Calculations on perovskite CaTiO3 with 6 Ba for Ca and 6 Zr for Ti in 8 formula units (one quasi-random cell, stress-free, space group P1, pseudocubic axes a ≤ b ≤ c) with DFT (LDA) (remark: not checked against measurements; the perovskite cell's tilts and polarity may come from its cation order) yield a largest deviation of α, β or γ from 90° of 0.1 degrees.
With r²SCAN+rVV10, we obtain for a perovskite cell of 8 CaTiO3 units with co-substitution of 4 Ca by Ba and 4 Ti by Zr (one SQS supercell relaxed to zero stress, P1 symmetry, pseudocubic a ≤ b ≤ c) (remark: not checked against measurements; the perovskite cell's tilts and polarity may come from its cation order) a largest deviation of α, β or γ from 90° of 0.1 degrees.